DFT results

Formula & Symmetry & Theory & Result \\
\hline
NaEuW$_{2}$O$_{8}$ & I$\bar{4}$ & r2SCAN meta-GGA & saturation magnetic polarisation J$_{s}$ 0.45 T \\
C5H5AgN2O2 & P21/c & r2SCAN+rVV10 & electron effective mass parallel to the layers 3.0 m₀; electron DOS effective mass 3.6 m₀; effective DOS N$_{c}$ (T = 300 K) 1.7e+20 per cm³; E$_{CB2}$ − E$_{CB1}$ 0.00 eV; m$_{h}$* 3.7 m₀; in-plane hole effective mass m*$_{h}$,∥ 2.5 m₀ \\
Sr$_{2}$Rh$_{4}$Sn$_{3}$Sb & P$\bar{4}$m2 & r2SCAN meta-GGA & colour parameter L* 78; CIE 1976 a* coordinate 3; CIELAB yellow-blue coordinate b* 9; chroma C* 10 \\
CsCmO$_{3}$ & Pm$\bar{3}$m & HSE06 hybrid DFT & computed energy gap for one spin direction 5.67 eV \\